Simulation summary

Q: What does a symmetry test for piezoelectricity give for V2Si2O7 in P-1?
A: The (e31,f²/ε)_max is 0.0 GPa, the hydrostatic piezoelectric strain constant is 0.0 pC/N, the maximum shear piezoelectric coefficient is 0.0 pC/N and the maximum thickness-shear mode (TSM) coupling k² is 0.0 %.